First-principles data

crystal & case & theory & remark & lattice thermal conductivity at room temperature with defect scattering from the mass difference only [W/mK] \\
\hline
3C-SiC & point defect Fe$_{\mathrm{C}}$, defect charge +1, 1 unpaired spin, Fe shifted off its lattice site, akin to an interstitial-vacancy complex, no phonon scattering by electrons or holes, 1E20 defects/cc & PBEsol (partly with r²SCAN force constants) + T-matrix and Boltzmann transport & the same calculation in r2SCAN missed its lab check on dopants that give free carriers; leaves out scattering by the defect's spin or reorientation; may not be converged in the phonon mesh; from a small supercell, whose images affect the defect strongly; rough, as it relaxed to another structure than r2SCAN's; that move may be an artifact of one k-point; sensitive to a small gap between the defect's levels & 258 \\